DFT results

According to LDA, the (110) surface plane of YScCu₂ [P4/mmm] (thickness t = 7.0 Å) (remark: doubtful: it includes the strain energy of another functional's geometry) has a surface energy of 1.59 J m-2. At the GGA-PBEsol level, lead on the titanium site in TiAu₄ [C2/m] (1/6 substitution) shows a DOS near EF (about ±0.4 eV) of 0.503 states/eV per atom. According to HSE, W substituting for Ta in KLa2TaO6 [R3] (1 in 4) has a calculated largest eigenvalue gap in the neighborhood of the Fermi level of 3.118 eV, a calculated E_LUMO − E_HOMO of 1.581 eV, a net μ_spin per cell of 1 Bohr magnetons and a largest on-site spin moment of 0.476 Bohr magnetons. According to GGA-PBEsol, ordered In₀.₅Ga₀.₅S [I4/mcm] has a maximum zone-centre vibrational frequency of the computational cell of 384.8 1/cm. According to r²SCAN, In₂GaAsSb₂ [P4̄m2] has a lattice parameter a of 4.432 angstrom and a lattice parameter c of 18.83 angstrom. According to GGA-PBEsol, Ba₃Mg₄Zn₂Sb₆ [P31m] has a formation energy of -0.67 eV per atom. At the GGA-PBEsol level, a neutral vacancy on the selenium sublattice (next to 5 Ca and 1 Sc) in CaScSe₂ [P4/nmm] (32-atom supercell) shows a DOS near EF (about ±0.4 eV) of 0.410 states/eV per atom. According to r²SCAN, zinc on the tin site in CaPtSn [P31m] (1/9 substitution) has a DOS near EF (about ±0.4 eV) of 0.431 states/eV per atom. According to SevenNet-l3i5 (machine-learned potential), Y substituting for Ta in Ta2O5 [Cmmm] (1 in 8) has a substitutional energy of 2.88 eV. According to GGA-PBEsol, a neutral Rh vacancy (5-fold site) in SrRh2Sn2 [P4/nmm] (30-atom cell, from the pure elements) has a ΔEf of 1.02 eV. At the HSE level, barium on the lanthanum site in La₂Ir₃CoSi₄ [P4̄m2] (1/6 substitution) shows a substitutional energy of 2.21 eV. At the GGA-PBEsol level, Sc₃Au₂Cu [P4/mmm] shows a calculated E_gap of 0.00 eV. According to GGA-PBEsol, La8CuSn2 [P-1] (remark: without LO-TO splitting) has a top zone-centre optical mode of 138 1/cm. At the MACE-MPA-0 (machine-learned potential) level, Mo substituting for Zr in HfZrN2 [P-6m2] (1 in 9) shows a substitutional energy of 3.04 eV. At the GGA-PBEsol level, ScBiO₄ [Cmmm] shows a VRH shear modulus G of 72.83 GPa, a Young's modulus E in the Hill approximation of 189.6 GPa, a polycrystalline Poisson's ratio ν (Hill average) of 0.301, a longitudinal sound speed in the polycrystalline material of 6.119 km/s, a shear sound speed (polycrystalline) of 3.262 km/s and a Debye temperature from elastic constants of 463.2 K. According to HSEsol, Zr3Ti2NbN6 [P3m1] has a DOS near EF (about ±0.4 eV) of 0.301 states/eV per atom.